Formula & Case & Functional & Remark & Quadrupole interaction constant C_Q of the ⁷¹Ga nucleus [MHz] \\
\hline
amorphous InGaZnO4 & Ga atom (bonded to 5 O; 3.28 Å from the defect) at an O vacancy holding one H (charge -1; as H on metal; the missing O was bonded to 3 In and 1 Zn; nearest metals Zn at 1.5 Å, Zn at 1.7 Å, Zn at 1.8 Å, Zn at 2.4 Å and Zn at 3.2 Å) & HSE06 on r²SCAN geometries & such values missed their lab check; a learned potential made the glass; metals trap two of the electrons, and in HSE06 such forms are almost never as stable as charge +1; includes a lasting rearrangement of the glass & -19.9 \\